The (001) facet of tetragonal MgGa₂O₄ (magnesium gallate) [P4₁22, tetragonal] (half a layer of Ga termination above MgGaO₄, from the bulk band edges) was studied in HSE06, where its ionization potential equals 7.5 eV.